(010) CaAgSb surface in Pnma, film thickness 4.6 Å by DFT (PBEsol) → average distance from each atom to its closest neighbor 2.824 angstrom, slab thickness between the outermost nuclei 2.487 angstrom, closest atom–atom distance 2.800 angstrom
NiGe, (10-10) film, about 10 Å thick, with Pd for the outermost Ni by DFT (PBEsol) → average distance from each atom to its closest neighbor 2.437 angstrom, z_max − z_min of the atomic positions 8.885 angstrom, nearest-neighbour distance from a substitution site to the rest of the slab 2.477 angstrom
Cs2HgBr in Cmcm, (001) surface, 10.3 Å film by r2SCAN meta-GGA → average distance from each atom to its closest neighbor 3.422 angstrom, slab thickness between the outermost nuclei 8.256 angstrom, closest atom–atom distance 2.978 angstrom
(11-20) CdIn4As4Se surface in R3m, film thickness 4.3 Å by HSE06 hybrid DFT → average distance from each atom to its closest neighbor 2.578 angstrom, slab thickness between the outermost nuclei 2.772 angstrom, closest atom–atom distance 2.577 angstrom
Ni2AuSn2Sb2 in R-3m, (0001) surface, 8.8 Å film by r2SCAN meta-GGA → average distance from each atom to its closest neighbor 2.660 angstrom, slab thickness between the outermost nuclei 7.072 angstrom, closest atom–atom distance 2.637 angstrom
Sc2ZrIn in I-4m2, (100) surface, 4.3 Å film by r2SCAN meta-GGA → average distance from each atom to its closest neighbor 2.961 angstrom, slab thickness between the outermost nuclei 2.427 angstrom, closest atom–atom distance 2.918 angstrom
Zr2SeTe3 in P-3m1, 2D form, 1-layer slab by r2SCAN+D3(BJ) → average distance from each atom to its closest neighbor 2.818 angstrom, z_max − z_min of the atomic positions 3.621 angstrom, a-axis length 7.870 angstrom
(11-20) YFeGe2 surface in R-3m, film thickness 4.0 Å by DFT (PBEsol) (remark: not the ground state) → average distance from each atom to its closest neighbor 2.519 angstrom, slab thickness between the outermost nuclei 2.449 angstrom, closest atom–atom distance 2.381 angstrom
SrAuAg in Pnma, (110) surface, 6.0 Å film by r2SCAN meta-GGA → average distance from each atom to its closest neighbor 2.903 angstrom, slab thickness between the outermost nuclei 5.311 angstrom, closest atom–atom distance 2.731 angstrom
La6CuSe5 in C2/m, (010) surface, 6.4 Å film by r2SCAN meta-GGA → average distance from each atom to its closest neighbor 2.956 angstrom, slab thickness between the outermost nuclei 4.374 angstrom, closest atom–atom distance 2.854 angstrom
(100) Hf5N4 surface in I4/m, film thickness 10.6 Å by r2SCAN meta-GGA → average distance from each atom to its closest neighbor 2.157 angstrom, slab thickness between the outermost nuclei 9.877 angstrom, closest atom–atom distance 2.069 angstrom
CaOBr in C2/m, sheet, 1 layer by HSE06+D3 → average distance from each atom to its closest neighbor 2.248 angstrom, z_max − z_min of the atomic positions 6.108 angstrom, a-axis length 4.417 angstrom, b-axis lattice constant 6.361 angstrom
(101) TaNb4Ru5 surface in P4/m, film thickness 11.2 Å by r2SCAN meta-GGA → average distance from each atom to its closest neighbor 2.579 angstrom, slab thickness between the outermost nuclei 10.46 angstrom, closest atom–atom distance 2.463 angstrom
Ti2TaIr, (110) film, about 9 Å thick, with Ni for the outermost Ir by DFT (PBEsol) → average distance from each atom to its closest neighbor 2.574 angstrom, z_max − z_min of the atomic positions 6.525 angstrom, nearest-neighbour distance from a substitution site to the rest of the slab 2.460 angstrom
(100) ZrHgS2 surface in C2/c, film thickness 6.2 Å by DFT (PBEsol) → average distance from each atom to its closest neighbor 2.609 angstrom, slab thickness between the outermost nuclei 5.600 angstrom, closest atom–atom distance 2.426 angstrom
(10-10) Y2MnGa3 surface in P63/mmc, film thickness 4.8 Å by r2SCAN meta-GGA → average distance from each atom to its closest neighbor 2.793 angstrom, slab thickness between the outermost nuclei 3.530 angstrom, closest atom–atom distance 2.637 angstrom